DFT results

With r2SCAN meta-GGA, we obtain for tetragonal MnFe2Ni3 [P4/nmm, no. 129] (remark: doubtful: it relaxed to a cell whose proportions differ from the given one's by over 8%) an average volume per atom of 11.6 Å³ per atom.